Computed values

Within HSE06 on r²SCAN geometries, an O atom (bonded to 3 In and 1 Zn; 3.28 Å from the defect) at an O vacancy (charge +2; the missing O was bonded to 2 Ga and 3 Zn; nearest metals Zn at 2.1 Å, Ga at 2.2 Å, Zn at 2.4 Å, Zn at 2.4 Å and Ga at 2.8 Å) in reduced-density amorphous InGaZnO4 (ρ = 5.53 g cm⁻³) (remark: such values missed their lab check; a learned potential made the glass; includes a lasting rearrangement of the glass) is found to have a ¹⁷O quadrupolar coupling constant C_Q of 1.62 MHz.
Within LAK on r²SCAN geometries, an O atom (bonded to 3 Ga; 2.26 Å from the defect) at interstitial H (charge +1; as a hydroxyl; nearest metals Ga at 2.3 Å, Ga at 2.3 Å, Ga at 2.8 Å, Ga at 2.8 Å and Ga at 3.2 Å) in amorphous Ga2O3 (remark: such values missed their lab check; a learned potential made the glass) is found to have a ¹⁷O quadrupolar coupling constant C_Q of 3.30 MHz.